Computed values

Hf2Ti2VN5 (I4mm) | LAK | average DOS within approximately ±0.4 eV of the Fermi level 0.460 states/eV per atom
rhodochrosite (MnCO3) (R-3c, rhombohedral), V_{Mn}^0, supercell size: 40 atoms, reference: pure elements | PBE | E_form 1.94 eV